DFT results

ωB97X-D3(BJ) predicts that gaseous AsMe2(OSiMe3) (name: dimethyl(trimethylsiloxy)arsine) has a central atom–ligand distance d(As–C) of 1.946 angstrom, an As–O distance of 1.795 angstrom, a bond angle ∠(C–As–C) of 97 °, a smallest carbon–arsenic–oxygen angle of 96 ° and a maximum C-As-O angle of 97 °.